LaNiCuSi2 (P4/nmm) was studied in r2SCAN, where its modulus of elasticity in shear equals 73.5 GPa, its modulus of elasticity in tension equals 184 GPa, its ν equals 0.25, its D_calc equals 6.39 g/cm^3, its bulk modulus (K) equals 123 GPa and its elastic anisotropy index Aᵁ equals 0.39.
Ba2MgIr2Ga (Ibam) was studied in r2SCAN, where its modulus of elasticity in shear equals 17.9 GPa, its modulus of elasticity in tension equals 46.2 GPa, its ν equals 0.29, its D_calc equals 8.25 g/cm^3, its bulk modulus (K) equals 34.5 GPa and its elastic anisotropy index Aᵁ equals 2.5.
monoclinic MnTi2Se4 (C2/m, #12) was studied in r2SCAN, where its modulus of elasticity in shear equals 39.5 GPa, its modulus of elasticity in tension equals 97.7 GPa, its ν equals 0.24, its D_calc equals 5.39 g/cm^3, its bulk modulus (K) equals 61.7 GPa and its elastic anisotropy index Aᵁ equals 0.18.
tetragonal CrPd2Pt9 (P4/mmm, #123) was studied in r2SCAN, where its modulus of elasticity in shear equals 72.4 GPa, its modulus of elasticity in tension equals 198 GPa, its ν equals 0.37, its D_calc equals 18.6 g/cm^3, its bulk modulus (K) equals 245 GPa and its elastic anisotropy index Aᵁ equals 0.23.
Within r2SCAN, monoclinic Ti2Nb4Ga3C3 (C2/c, #15) is found to have a modulus of elasticity in shear of 108 GPa, a modulus of elasticity in tension of 268 GPa, a ν of 0.25, a D_calc of 6.99 g/cm^3, a bulk modulus (K) of 177 GPa and an elastic anisotropy index Aᵁ of 0.12.
CsMo6Te7 (R-3) was studied in r²SCAN+rVV10, where its modulus of elasticity in shear equals 12.7 GPa, its modulus of elasticity in tension equals 34.0 GPa, its ν equals 0.34, its D_calc equals 6.80 g/cm^3, its bulk modulus (K) equals 32.2 GPa and its elastic anisotropy index Aᵁ equals 4.0.
Within r2SCAN, cubic K2LuIrO6 (Fm-3m, #225) is found to have a modulus of elasticity in shear of 80.9 GPa, a modulus of elasticity in tension of 203 GPa, a ν of 0.25, a D_calc of 6.66 g/cm^3, a bulk modulus (K) of 137 GPa and an elastic anisotropy index Aᵁ of 0.59.
cubic SrPt4Ag (F-43m, #216) was studied in r2SCAN, where its modulus of elasticity in shear equals 59.0 GPa, its modulus of elasticity in tension equals 157 GPa, its ν equals 0.33, its D_calc equals 14.6 g/cm^3, its bulk modulus (K) equals 153 GPa and its elastic anisotropy index Aᵁ equals 0.16.
Within r2SCAN, hexagonal Zr3Ti3Sn2Si (P-62m, #189) is found to have a modulus of elasticity in shear of 68.0 GPa, a modulus of elasticity in tension of 172 GPa, a ν of 0.26, a D_calc of 6.36 g/cm^3, a bulk modulus (K) of 119 GPa and an elastic anisotropy index Aᵁ of 0.70.
tetragonal TaIr2Pd (P4/mmm, #123) was studied in r2SCAN, where its modulus of elasticity in shear equals 158 GPa, its modulus of elasticity in tension equals 404 GPa, its ν equals 0.28, its D_calc equals 18.7 g/cm^3, its bulk modulus (K) equals 306 GPa and its elastic anisotropy index Aᵁ equals 0.30.
Within r²SCAN+rVV10, trigonal Cs2ThCl6 (P-3m1, #164) is found to have a modulus of elasticity in shear of 9.2 GPa, a modulus of elasticity in tension of 23.4 GPa, a ν of 0.28, a D_calc of 4.01 g/cm^3, a bulk modulus (K) of 17.6 GPa and an elastic anisotropy index Aᵁ of 0.00.
RhGa2 (Pnma) was studied in r2SCAN, where its modulus of elasticity in shear equals 78.4 GPa, its modulus of elasticity in tension equals 198 GPa, its ν equals 0.27, its D_calc equals 9.00 g/cm^3, its bulk modulus (K) equals 138 GPa and its elastic anisotropy index Aᵁ equals 0.31.
hexagonal BaNi9As5 (P6_3/mmc, #194) was studied in r2SCAN, where its modulus of elasticity in shear equals 59.9 GPa, its modulus of elasticity in tension equals 158 GPa, its ν equals 0.32, its D_calc equals 7.93 g/cm^3, its bulk modulus (K) equals 146 GPa and its elastic anisotropy index Aᵁ equals 0.05.
Within r2SCAN, CaLa5Zn4 (P4/mmm) is found to have a modulus of elasticity in shear of 19.9 GPa, a modulus of elasticity in tension of 50.4 GPa, a ν of 0.27, a D_calc of 5.63 g/cm^3, a bulk modulus (K) of 35.3 GPa and an elastic anisotropy index Aᵁ of 1.0.
Within r2SCAN, orthorhombic Mg3Rh2Ag (Cmmm, #65) is found to have a modulus of elasticity in shear of 58.8 GPa, a modulus of elasticity in tension of 149 GPa, a ν of 0.27, a D_calc of 6.87 g/cm^3, a bulk modulus (K) of 108 GPa and an elastic anisotropy index Aᵁ of 0.22.
hexagonal La5Sn3S (P6_3/mcm, #193) was studied in r2SCAN, where its modulus of elasticity in shear equals 33.4 GPa, its modulus of elasticity in tension equals 83.9 GPa, its ν equals 0.26, its D_calc equals 6.33 g/cm^3, its bulk modulus (K) equals 56.0 GPa and its elastic anisotropy index Aᵁ equals 0.24.